Calculated properties

* the reaction Ir(acac)(CO)2* → Ir(CO)2* + acac* on Ir(111) precovered with 5.6 CO per nm², 1.61 nm² cell, acac: acetylacetonate: harmonic transition-state theory on optB88-vdW//rev-vdW-DF2 (remark: the same calculation in rev-vdW-DF2 missed its lab check on clean surfaces' barriers; DFT didn't follow the whole path; may be too fast, as any rise to the separated fragments isn't counted) decadic logarithm of the forward rate coefficient in s⁻¹ at 200 °C 2.6, decadic logarithm of the forward rate coefficient in s⁻¹ at 300 °C 4.4, decadic logarithm of the forward rate coefficient in s⁻¹ at 400 °C 5.7, decadic logarithm of the reactive sticking coefficient at 300 °C in the absence of blocking by the layer 0.0
* reaction Al(EtCp)(CH3)* → Al(CH3)* + (EtCp)* on Al/Co-terminated CoAl(110): harmonic transition-state theory on rev-vdW-DF2 (remark: this method missed its lab check on barriers; an adsorbate's ring lies on the surface, and has nearly left its metal) decadic logarithm of the forward rate coefficient in s⁻¹ at 200 °C 7.7, decadic logarithm of the forward rate coefficient in s⁻¹ at 300 °C 8.7, decadic logarithm of the forward rate coefficient in s⁻¹ at 400 °C 9.4
* CH3NN* → CH2NN* + H* on Pt(111): harmonic transition-state theory on RPBE//rev-vdW-DF2 decadic logarithm of the forward rate coefficient in s⁻¹ at 200 °C -1.1, decadic logarithm of the forward rate coefficient in s⁻¹ at 300 °C 1.2, decadic logarithm of the forward rate coefficient in s⁻¹ at 400 °C 2.8, log10 of the site-normalized backward rate constant in s⁻¹ at unit coverages, 300 °C 2.5
* the reaction SiH3N(CH3)2* → SiH2N(CH3)2* + H* on Co/Si-terminated CoSi(100) precovered with 0.6 iPr-dad per nm², 1.56 nm² cell, iPr-dad: 1,4-diisopropyl-1,4-diazabutadiene: harmonic transition-state theory on optB88-vdW//rev-vdW-DF2 (remark: the same calculation in rev-vdW-DF2 missed its lab check on clean surfaces' barriers; it may split as it lands; may be too fast, as any rise to the separated fragments isn't counted) decadic logarithm of the forward rate coefficient in s⁻¹ at 200 °C 13.0, decadic logarithm of the forward rate coefficient in s⁻¹ at 300 °C 13.1, decadic logarithm of the forward rate coefficient in s⁻¹ at 400 °C 13.1
* SiH3N(CH3)2(ads) → SiH2N(CH3)2(ads) + H(ads) on Si-terminated IrSi(011), axes b < a < c, at an F precoverage of 5.1 nm⁻², periodic surface cell of 1.57 square nanometres: harmonic transition-state theory on RPBE//rev-vdW-DF2 (remark: it may split as it lands; only an estimate, as no saddle converged; may be too fast, as any rise to the separated fragments isn't counted) decadic logarithm of the forward rate coefficient in s⁻¹ at 200 °C 9.4, decadic logarithm of the forward rate coefficient in s⁻¹ at 300 °C 10.0, decadic logarithm of the forward rate coefficient in s⁻¹ at 400 °C 10.4
* the reaction chd* → cyclo[CH2CHCHCHCHCH]* + H* on Rh(111) precovered with 9.9 F per nm², 1.01 nm² cell, chd: 1,3-cyclohexadiene: harmonic transition-state theory on optB88-vdW//rev-vdW-DF2 (remark: the same calculation in rev-vdW-DF2 missed its lab check on clean surfaces' barriers; may be too fast, as any rise to the separated fragments isn't counted) decadic logarithm of the forward rate coefficient in s⁻¹ at 200 °C 12.5, decadic logarithm of the forward rate coefficient in s⁻¹ at 300 °C 12.6, decadic logarithm of the forward rate coefficient in s⁻¹ at 400 °C 12.7
* decomposition of MoF6* to MoF5* + F* over silicon-terminated Mo3Si(110) with preadsorbed chlorine (7.4 atoms/nm²), periodic surface cell of 1.35 square nanometres: harmonic transition-state theory on rev-vdW-DF2 (remark: this method missed its lab check on clean surfaces' barriers; the layer rearranges into a higher form than its reference, and a lower one may exist; may be too fast, as any rise to the separated fragments isn't counted) decadic logarithm of the forward rate coefficient in s⁻¹ at 200 °C 10.7, decadic logarithm of the forward rate coefficient in s⁻¹ at 300 °C 11.0, decadic logarithm of the forward rate coefficient in s⁻¹ at 400 °C 11.2
* reaction Ru(chd)* → Ru* + chd* on Al/Ru-terminated RuAl(110), chd: 1,3-cyclohexadiene: harmonic transition-state theory on rev-vdW-DF2 (remark: this method missed its lab check on barriers) decadic logarithm of the forward rate coefficient in s⁻¹ at 200 °C 3.0, decadic logarithm of the forward rate coefficient in s⁻¹ at 300 °C 4.6, decadic logarithm of the forward rate coefficient in s⁻¹ at 400 °C 5.7, log10 of the site-normalized backward rate constant in s⁻¹ at unit coverages, 300 °C 7.1